Simulation summary

- TiPt$_2$Al$_5$ in I4/mmm, +2.4% strain applied along the [100] axis: GGA-PBEsol density of states within about 0.2 eV of the Fermi energy 0.310 states/eV per atom, E$_{strain}$ 4.627 meV per atom, tension-positive uniaxial stress 4.059 GPa
- LaYTi$_2$O$_6$ in P4/mmm, at the lattice parameters of LaYSc$_2$O$_6$: mBEEF density of states within about 0.2 eV of the Fermi energy 0.541 states/eV per atom
- Sr$_2$PdAg in P4/mmm: HSE density of states within about 0.2 eV of the Fermi energy 0.360 states/eV per atom, avg. Fermi velocity v$_F$ 7.905 10⁵ m/s
- MgSc$_4$InC$_2$ in P$\bar{6}$m2: vdW-DF-cx density of states within about 0.2 eV of the Fermi energy 0.705 states/eV per atom